Simulation summary

anatase-type SnO2; DFT (r2SCAN); enthalpy of formation: -1.78 eV per atom [experiment: SnO2 (tetragonal, P42/mnm): formation enthalpy -580.7 kJ/mol, or -2.006 eV/atom (298 K)]
YCuOSe (P4/nmm); DFT (LDA); enthalpy of formation: -2.15 eV per atom
indium aluminum nitride (InAlN2) (I-42d); hybrid DFT (HSE06); enthalpy of formation: -0.68 eV per atom
CsSb4O6Br (P6/mmm); r2SCAN+rVV10; enthalpy of formation: -1.50 eV per atom
RaAu2 intermetallic (I41/amd); DFT (r2SCAN); enthalpy of formation: -0.74 eV per atom
magnesium palladium antimonide (Mg2PdSb) (Fm-3m); DFT-PBEsol; enthalpy of formation: -0.36 eV per atom
Li3PdHF2 (R3m); DFT (r2SCAN); enthalpy of formation: -1.92 eV per atom
1T-HfSe2 (P-3m1); r2SCAN+D4; enthalpy of formation: -1.55 eV per atom
Nb2Sb3S5 (P-6m2); vdW-DF-cx; enthalpy of formation: -0.66 eV per atom
BaCd2 intermetallic (Fd-3m); r2SCAN+rVV10; enthalpy of formation: -0.32 eV per atom
SrSiF6 (R-3m); r2SCAN+rVV10; enthalpy of formation: -3.86 eV per atom
Zn4P2Se (P42/nmc); DFT (r2SCAN); enthalpy of formation: -0.42 eV per atom
CsTaMoO6 (Ima2); DFT (r2SCAN); enthalpy of formation: -2.61 eV per atom
Ag3TeBr (Cc); DFT-PBE; enthalpy of formation: -0.15 eV per atom
technetium rhodium silicide (TcRhSi2) (P21); DFT-PBE; enthalpy of formation: -0.64 eV per atom
Sc2NbMoC4 (R-3m); DFT (r2SCAN); enthalpy of formation: -0.59 eV per atom